Simulation summary

Q: What does HSE06 + Boltzmann transport with a constant mean free path give for C14 SrMg2 (P63/mmc) (r2SCAN structure) (remark: the same calculation in r2SCAN missed its lab check)?
A: The apparent Hall density at T = 295 K based on the magnitude of the average R_H is 0.754 ×10²² cm⁻³ and the μ_H/λ at 295 K (mean free path λ in nm) is 4.09 cm² V⁻¹ s⁻¹.